formula	space group	system	method	remark	result
gas-phase reaction Rh(allyl)(CO)2 → Rh(allyl)(CO) + CO	-	-	PBE0-D3(BJ)	not checked against measurements	bond dissociation enthalpy, ΔH_298 199.1 kJ/mol; entropy of reaction at 298 K and 1 bar 156 J/(mol K)
amorphous phase of InGaZnO₄ (3 K/ps quench)	-	In atom (neighbours O at 2.03, 2.09, 2.11, 2.19 and 2.27 Å; nearest metal Zn at 3.07 Å), quenched structure 5, no defects	r²SCAN	not checked against measurements; a learned potential made the glass	initial-state chemical shift of the In 1s binding energy from its mean in the defect-free film -0.19 eV
gaseous [Ga(NMe2)3]2	-	-	PBE0-D3(BJ)	-	μ 0.77 D; ε_HOMO -5.46 eV; calculated H-L gap 5.14 eV; ZPVE 1299.5 kJ/mol; standard entropy S° at 298 K 789 J/(mol K); strongest IR band position (harmonic) 2936 cm⁻¹
Ni2ZrAl	Fm-3m	r2SCAN structure	r2SCAN + SOC	the lattice has imaginary phonons at 295 K in one or more functionals	ρ₀λ product (constant mean free path approximation) 9.66 ×10⁻¹⁶ Ω m²
hydrogenated amorphous silicon carbonitride (SiCN:H) with 21% H (modelled as Si46N32C26H28)	-	reaction Si-N + NH3 → Si-NH2 + H-N of one molecule with one Si-N bond, at one 1.73 Å bond picked as typical, with the attacked Si bonded to 1 H, 2 N and 1 C, and the leaving N to 3 Si at angles of 123° and 126° to the bond, with the molecule beside it, before it reacts	r2SCAN+rVV10	the glass is a bond-switching model; other bonds change too	partial charge of the attacked silicon from Bader analysis 2.91 e; AIM charge on the departing nitrogen atom -2.33 e; Bader charge of the molecule-derived N -1.51 e; net atomic charge of the transferred H from Bader analysis 0.48 e
O⁻ + NH⁺ ion-pair channel of gas-phase HNO under electron impact	-	-	B2GP-PLYP-D3(BJ)//ωB97X-D3(BJ)	not checked against measurements; a ground state's spin is unsure	thermochemical threshold at 0 K 17.00 eV
α-cristobalite SiO2(101) with 4.9 single silanols per nm²	-	reaction O-Hf(NEt2)3* + H → O-Hf(NEt2)2(NEtCHMe)* + H2 (hydrogen abstraction by a radical; following O-H* + Hf(NEt2)4 → O-Hf(NEt2)3* + HNEt2; the grafted Hf is bonded to one O and one OH of the surface), 1.63 nm² cell	ωB97M-V//r2SCAN+rVV10	not checked against measurements; no saddle was found	energetic span of the reaction path, desorption included (largest rise from any state to a later one) 0.06 eV
amorphous In-Ga-Zn oxide (In:Ga:Zn = 3:1:1)	-	Zn atom (bonded to 4 O; 2.78 Å from the defect) (the lower in coupling of 2 such) at an O vacancy holding two H (charge 0; as two H on metals; the missing O was bonded to 1 In and 3 Zn; nearest metals Zn at 1.9 Å, Zn at 2.1 Å, In at 2.1 Å, Zn at 2.8 Å and Zn at 3.3 Å)	HSE06 on r2SCAN geometries	such values missed their lab check; a learned potential made the glass	C_Q (e²qQ/h) of ⁶⁷Zn -16.1 MHz
a free-standing (011) film of 8 cation layers cut from polar orthorhombic (Pca21) HfO2	-	polar axis c, with 2 × (OH⁻ added on the positive face and H⁺ added on the negative face) per 37 Å² cell	r2SCAN+rVV10	not checked against measurements; it may have no barrier to the lower form; sensitive to the arrangement of H; only metastable; the k-mesh can miss a band edge	electron affinity of the P+ face measured from the bulk E_C 1.13 eV; electron affinity (EA) based on the bulk conduction band edge, on the face with negative polarisation charge 0.42 eV
InH₃⁻ formation through loss of neutral NH₃ in DEA to gaseous InH₃(NH₃)	-	-	ωB97M-V//ωB97X-D3(BJ)	not checked against measurements	thermochemical threshold at 0 K 0.20 eV
interstitial H in amorphous In-Ga-Zn oxide (In:Ga:Zn = 1:4:1)	-	mean over 4 sites with 1 Ga around the site	HSE06	a learned potential made the glass; not checked against measurements; in r2SCAN it would probably ionise first at some sites; a larger cell would probably lower r2SCAN's barrier at some sites	minimum one-step migration barrier of H from a metal cation to a lattice oxygen, giving OH, in the -1 charge state 1.56 eV
pseudomorphic Os/Cu(110)	-	3 ML thick	r2SCAN+rVV10	-	electron work function 4.95 eV; shortest adlayer–Cu(substrate) interatomic distance, first adlayer 2.63 Å; average Bader charge of the first-layer atoms -0.10 e; magnitude of the Hirshfeld spin moment per top-layer atom 0.00 μ_B; surface d-band center vs. E_F, top layer -1.81 eV